First-principles data

At the MACE-MPA-0+D3(BJ) (machine-learned potential) level, tetragonal ordered SrHf₀.₅Ti₀.₅O₃ (P4/mmm) shows a volume per atom of 13 Å^3/atom.
At the HSE06@PBE level, orthorhombic YAlSe₃ (Imma) shows a calculated band gap E_g of 1.4 eV.
According to PBEsol, rhombohedral Y₄AgHg₂In (R3̄m) has a second-order elastic constant C33 of 122.8 GPa, a second-order elastic constant C44 of 24.99 GPa, a Poisson's ratio (Hill) of 0.331, a polycrystalline P-wave velocity of 3.605 km/s, a polycrystalline transverse sound velocity of 1.810 km/s and a θ_D^el of 208.1 K.
At the PBEsol level, monoclinic Sn₂TeO₅ (C2/c) (remark: doubtful) shows an enthalpy of formation of -1.2 eV/atom.
At the SevenNet-0 (machine-learned potential) level, trigonal ordered Mg₀.₂₅Zn₀.₇₅S₀.₅Se₀.₅ (P3m1) shows a volume per atom of 23 Å^3/atom.
According to PBEsol, orthorhombic ordered Hf₁.₅Zr₁.₅AlN (Amm2) (+3.6% biaxial strain in the (100) plane) has an electronic DOS in a window of about ±0.2 eV centered on the Fermi energy of 0.540 states/eV per atom, an energy difference ΔE with respect to the unstrained lattice of 35.20 meV/atom and an average in-plane normal stress (+ tensile, − compressive) of 8.982 GPa.
At the RPBE level, orthorhombic Mg₁₀AlAs (Amm2) (-1.2% uniaxial strain along [010]) shows an electronic DOS in a window of about ±0.4 eV centered on the Fermi energy of 0.383 states/eV per atom.
According to rev-vdW-DF2, hexagonal ordered W₀.₅Mo₀.₅SeTe (P6̄m2) (+2.4% biaxial strain in the (0001) plane) has a calculated lowest direct bandgap of 0.226 eV.